Computed values

## CsNa₂LiH₄ (Cmcm)
r2SCAN results
quadrupole coupling size (Na): 0.231 MHz
highest NQR line (Na): 0.118 MHz
field gradient Vzz (Li): 0.165 ×10²¹ V/m²
field gradient's asymmetry (Li): 0.49
quadrupole coupling size (Li): 0.160 MHz
highest NQR line (Li): 0.083 MHz

## RbLaF₄ (P4/mmm)
r2SCAN results
quadrupole coupling size (La): 34.2 MHz
highest NQR line (La): 7.32 MHz
field gradient Vzz (F): 2.15 ×10²¹ V/m²
field gradient's asymmetry (F): 1

## NaLaCu₂F₈ (I422)
r2SCAN+U results
quadrupole coupling size (La): 35.0 MHz
highest NQR line (La): 7.50 MHz
field gradient Vzz (Cu): -16.0 ×10²¹ V/m²
field gradient's asymmetry (Cu): 0.04
quadrupole coupling size (Cu): 85.3 MHz
highest NQR line (Cu): 42.7 MHz

## Ba2NbWO6 (Fm-3m)
r2SCAN+U results
quadrupole coupling size (O): 1.98 MHz
highest NQR line (O): 0.591 MHz

## EuBi2O4Br (P4/mmm)
r2SCAN results
quadrupole coupling size (O): 4.10 MHz
highest NQR line (O): 1.11 MHz
field gradient Vzz (Br): 2.95 ×10²¹ V/m²
field gradient's asymmetry (Br): 0.00
quadrupole coupling size (Br): 22.0 MHz
highest NQR line (Br): 11.0 MHz

## CsRbReS4 (P21/m)
r2SCAN+rVV10 results
quadrupole coupling size (Rb): 8.40 MHz
highest NQR line (Rb): 4.64 MHz
field gradient Vzz (Re): 3.13 ×10²¹ V/m²
field gradient's asymmetry (Re): 0.79
quadrupole coupling size (Re): 147 MHz
highest NQR line (Re): 40.2 MHz

## C₁₆H₂₁ClNRu (P1̄)
r2SCAN+rVV10 results
quadrupole coupling size (Ru): 144 MHz
highest NQR line (Ru): 38.7 MHz
field gradient Vzz (Cl): 13.0 ×10²¹ V/m²
field gradient's asymmetry (Cl): 0.19
quadrupole coupling size (Cl): 25.7 MHz
highest NQR line (Cl): 12.9 MHz

## La2NiCuZn4 (Amm2)
r2SCAN results
quadrupole coupling size (Cu): 46.1 MHz
highest NQR line (Cu): 23.1 MHz

## LaCuGa (P6₃/mmc)
r2SCAN results
quadrupole coupling size (Cu): 41.0 MHz
highest NQR line (Cu): 20.5 MHz
field gradient Vzz (Ga): 7.11 ×10²¹ V/m²
field gradient's asymmetry (Ga): 0.00
quadrupole coupling size (Ga): 29.4 MHz
highest NQR line (Ga): 14.7 MHz

## K2LaInI6 (R3)
r2SCAN+rVV10 results
quadrupole coupling size (In): 23.1 MHz
highest NQR line (In): 3.85 MHz

## Pa₂MgSb₂N₂ (C2/m)
r2SCAN results
quadrupole coupling size (Sb): 16.1 MHz
highest NQR line (Sb): 4.44 MHz
field gradient Vzz (N): 1.66 ×10²¹ V/m²
field gradient's asymmetry (N): 0.07
quadrupole coupling size (N): 0.822 MHz
highest NQR line (N): 0.631 MHz

## LiMgPdF₆ (P4₂nm)
r2SCAN results
quadrupole coupling size (Mg): 6.07 MHz
highest NQR line (Mg): 1.69 MHz

## Fr₂GaAlSe₄ (C2)
r2SCAN+rVV10 results
quadrupole coupling size (Al): 0.925 MHz
highest NQR line (Al): 0.275 MHz

## ZrNiRhZn (I-4m2)
r2SCAN results
quadrupole coupling size (Zn): 4.10 MHz
highest NQR line (Zn): 1.23 MHz

## MgTiNi₂Bi₂ (I4̄2d)
r2SCAN results
quadrupole coupling size (Ti): 2.22 MHz
highest NQR line (Ti): 0.475 MHz
field gradient Vzz (Ni): 3.38 ×10²¹ V/m²
field gradient's asymmetry (Ni): 0.66
quadrupole coupling size (Ni): 13.2 MHz
highest NQR line (Ni): 7.08 MHz

## Y₃FeIn₂Al₃ (P6̄2m)
r2SCAN results
quadrupole coupling size (In): 247 MHz
highest NQR line (In): 41.1 MHz
field gradient Vzz (Al): -1.56 ×10²¹ V/m²
field gradient's asymmetry (Al): 0.16
quadrupole coupling size (Al): 5.54 MHz
highest NQR line (Al): 1.65 MHz

## Mg2Pd6BP (P-1)
r2SCAN results
quadrupole coupling size (B): 0.322 MHz
highest NQR line (B): 0.163 MHz
field gradient Vzz (P): 3.27 ×10²¹ V/m²
field gradient's asymmetry (P): 0.33

## La₈Cu₂Zn (C2/m)
r2SCAN results
quadrupole coupling size (Zn): 4.91 MHz
highest NQR line (Zn): 1.47 MHz

## BaRhZn₂In (P4/mmm)
r2SCAN results
quadrupole coupling size (In): 588 MHz
highest NQR line (In): 98.1 MHz

## Rb2MnPo2S6 (P63/mcm)
r2SCAN+rVV10 results
quadrupole coupling size (Mn): 1.48 MHz
highest NQR line (Mn): 0.444 MHz
field gradient Vzz (Po): -5.23 ×10²¹ V/m²
field gradient's asymmetry (Po): 0.00
field gradient Vzz (S): -8.28 ×10²¹ V/m²
field gradient's asymmetry (S): 0.05

## Ba₂InPaS₆ (P2₁/c)
r2SCAN+rVV10 results
quadrupole coupling size (In): 23.8 MHz
highest NQR line (In): 3.97 MHz
field gradient Vzz (Pa): 2.72 ×10²¹ V/m²
field gradient's asymmetry (Pa): 0.44

## ScTiB3 (Cmcm)
r2SCAN results
quadrupole coupling size (Ti): 13.3 MHz
highest NQR line (Ti): 2.86 MHz

## LaTaNbIr₂ (I4̄m2)
r2SCAN results
quadrupole coupling size (Ta): 1355 MHz
highest NQR line (Ta): 290 MHz
field gradient Vzz (Nb): 7.40 ×10²¹ V/m²
field gradient's asymmetry (Nb): 0.00
quadrupole coupling size (Nb): 57.3 MHz
highest NQR line (Nb): 9.54 MHz

## Cu₂GaSnTe₄ (I4̄2m)
r2SCAN+rVV10 results
quadrupole coupling size (Ga): 8.80 MHz
highest NQR line (Ga): 4.40 MHz
field gradient Vzz (Sn): 0.94 ×10²¹ V/m²
field gradient's asymmetry (Sn): 0.00
field gradient Vzz (Te): -25.3 ×10²¹ V/m²
field gradient's asymmetry (Te): 0.75